Calculated properties

Calculations on Co4Se7S in R3 with SCAN (remark: doubtful: it includes the strain energy of another functional's geometry) yield an energy of mixing ΔE_mix (reference states: CoS2 and CoSe2, both in space group Pa-3) of 26.58 meV/atom.